DFT results

formula, symmetry, theory, remark, result
MgZrTa2O8 (magnesium zirconium tantalum oxide), "C2/c, no. 15", r2SCAN, without LO-TO splitting, ω_max(Γ) 848 cm⁻¹
NbRuSi2 (niobium ruthenium silicide), "Pbam, no. 55", r2SCAN, -, ΔH_f -0.65 eV/atom